crystal & symmetry & theory & net moment [μB/atom] \\
\hline
tetragonal intermetallic Tc2Al & I4/mmm & DFT (r2SCAN) & 0.00 \\
tetragonal actinium rhodium carbide AcRhC & P4_2/mmc & DFT (PBEsol) & 0.00 \\
monoclinic NaAcGeS4 & P2_1 & DFT (r2SCAN) & 0.00 \\
monoclinic ordered KScSe1.5S0.5 & Pm & r2SCAN+rVV10 & 0.00 \\
monoclinic KBr2Cl & P2_1/m & DFT (r2SCAN) & 0.00 \\
triclinic Sr3OI3Br & P-1 & r2SCAN+rVV10 & 0.00 \\
rhombohedral Ac2GeBr & R-3m & r2SCAN+rVV10 & 0.00 \\
Ag2ZnSiO4 & C222 & DFT (r2SCAN) & 0.00 \\
tetragonal Zr2P3S & P4/nmm & r2SCAN+rVV10 & 0.00 \\
BaCuScSe3 & Cmcm & DFT (r2SCAN) & 0.00 \\
Ti2HgC & P63/mmc & DFT (r2SCAN) & 0.00 \\
trigonal strontium magnesium bismuth hydride SrMgBiH & P-3m1 & DFT (PBEsol) & 0.00 \\
Mo2NH & R-3m & DFT (PBEsol) & 0.00 \\
HfNF & R-3m & r2SCAN+rVV10 & 0.00 \\
orthorhombic intermetallic BaCd5Zn2 & Immm & DFT (r2SCAN) & 0.00 \\
half-Heusler ZrIrAs & - & r2SCAN+rVV10 & 0.00 \\